DFT results

CeSrI4 (C2/c), (0 1 0) surface plane, 2 I termination above Sr; r2SCAN; surface energy per unit area 0.12 J m⁻²
perovskite RhLaO3, (0 0 1) surface plane, 2 O termination above O; r2SCAN; surface energy per unit area 1.54 J m⁻²
Ni8N (Fm-3m), (1 1 1) surface plane, a half-occupied layer of N termination above 4 Ni; r2SCAN; surface energy per unit area 1.91 J m⁻²
Mo6BaS8 (R-3), (11-20) surface plane, S termination above MoS; r2SCAN; surface energy per unit area 0.52 J m⁻²
Ti3As (P4_2/n), (1 1 0) surface plane, Ti termination above Ti, TiAs, As, Ti and 2 Ti; r2SCAN; surface energy per unit area 1.67 J m⁻²
Na(H3PO4)(HSO4) (P21), (001) surface, ending in H over O, O and P; r2SCAN+rVV10; surface energy per unit area 0.28 J m⁻²
ordered SbTe0.5Se2.5 (Cmcm), (0 1 0) surface plane, 2 Se termination above 2 Se and 2 Sb; r2SCAN+rVV10; surface energy per unit area 0.17 J m⁻²
C5H6O6U (P2_1/c), (0 1 1) surface plane, O termination above a half-occupied layer of O and H; r2SCAN+rVV10; surface energy per unit area 0.50 J m⁻²
Rb3AsO4 (Pnma), (1 0 0) surface plane, O termination above 2 Rb; r2SCAN; surface energy per unit area 0.41 J m⁻²
GaSrH5 (Pnma), (0 0 1) surface plane, Sr termination above 2 H; r2SCAN; surface energy per unit area 0.40 J m⁻²
AlGa2N3 (Imm2), (1 0 0) surface plane, AlGa2N3 termination above AlGa2N3; r2SCAN; surface energy per unit area 2.20 J m⁻²
Sn3La5 (I4/mcm), (2 1 1) surface plane, La termination above La and La; r2SCAN; surface energy per unit area 0.83 J m⁻²